At the r2SCAN meta-GGA level, Ti at the (20-21)[1-210] symmetric tilt grain boundary in hcp Ru (substituting for Ru 3.5 Å from the boundary plane, one solute atom per 0.72 nm²) (remark: this method missed its lab check) shows a segregation energy relative to a substitutional site in bulk Ru (negative = favorable segregation) of 0.02 eV.